Simulation summary

Pd5AlGe (space group P4/mmm), (112) surface plane | r²SCAN (remark: on (112), with the saddle 0.74 eV below the gas) | barrier to splitting gaseous H2S in r2SCAN 0.00 eV
La2Pt4AlSi3 (space group P-4m2), (100) surface plane | r²SCAN (remark: on the LaPt2AlSi side of (100), with the saddle 0.58 eV below the gas) | barrier to splitting gaseous H2S in r2SCAN 0.00 eV
CrPd6Te2 (space group I-4m2), (001) surface plane | r²SCAN (remark: on (001), next to Pd) | barrier to splitting gaseous H2S in r2SCAN 0.44 eV | barrier to splitting adsorbed H2S in r2SCAN 0.88 eV | transition-state energy for splitting H2S in r2SCAN 0.445 eV | energy of H2S's fragments side by side in r2SCAN 0.37 eV
L12 Pt3In, (111) surface plane | the study of a molecule's splitting in DFT (r²SCAN, on a path from the gas that only a learned potential relaxed) (remark: on (111)) | barrier to splitting gaseous H2S in r2SCAN 0.00 eV
BaPd4P2 (space group Cmmm), (010) surface plane | r²SCAN (remark: on (010), with the saddle 0.38 eV below the gas) | barrier to splitting gaseous H2S in r2SCAN 0.00 eV
Pd5TlAs (space group P4/mmm), (001) surface plane | r²SCAN (remark: on the Pd side of (001), with the saddle 0.46 eV below the gas) | barrier to splitting gaseous H2S in r2SCAN 0.00 eV
W2NiB2 (space group Immm), (112) surface | the study of a molecule's splitting in DFT (r²SCAN, on a path from the gas that only a learned potential relaxed) (remark: on (112)) | barrier to splitting gaseous H2S in r2SCAN 0.00 eV
PrPdHg5 (space group P4/mmm), (112) surface plane | r²SCAN (remark: on (112), with the saddle 0.16 eV below the gas) | barrier to splitting gaseous H2S in r2SCAN 0.00 eV
Sc3Ni4Si4 (space group Immm), (121) surface plane | r²SCAN (remark: on (121), with the saddle 0.66 eV below the gas) | barrier to splitting gaseous H2S in r2SCAN 0.00 eV
BaPd2Bi2 (space group P21/m), (100) surface plane | r²SCAN (remark: on (100), with the saddle 0.66 eV below the gas) | barrier to splitting gaseous H2S in r2SCAN 0.00 eV
ZrPd4Au4 (space group I4/mmm), (301) surface plane | r²SCAN (remark: on (301), with the saddle 0.80 eV below the gas) | barrier to splitting gaseous H2S in r2SCAN 0.00 eV
PtAg5 (space group P-62m), (0001) surface plane | r²SCAN (remark: on the PtAg2 side of (0001), with the saddle 0.32 eV below the gas) | barrier to splitting gaseous H2S in r2SCAN 0.00 eV
SrPd2Ga3 (space group P6/mmm), (11-21) surface | r²SCAN (remark: on (11−21), with the saddle 0.19 eV below the gas) | barrier to splitting gaseous H2S in r2SCAN 0.00 eV
Fe3Pt7 (space group C2/m), (11-1) surface plane | r²SCAN (remark: on (11−1)) | barrier to splitting gaseous H2S in r2SCAN 0.00 eV
FePd8 (space group I4/mmm), (301) surface plane | r²SCAN (remark: on (301)) | barrier to splitting gaseous H2S in r2SCAN 0.00 eV
TmNiGa4 (space group Cmcm), (010) surface plane | r²SCAN (remark: on (010), with the saddle 0.55 eV below the gas) | barrier to splitting gaseous H2S in r2SCAN 0.00 eV